DFT results

compound & functional & remark & reaction threshold energy from thermochemistry at 0 K [eV] \\
\hline
RuI(CO)$_3$⁻ formation by electron attachment to gas-phase RuI$_2$(CO)$_3$ with loss of a neutral iodine atom & ωB97M-V//ωB97X-D3(BJ) & not checked against measurements & -0.79 \\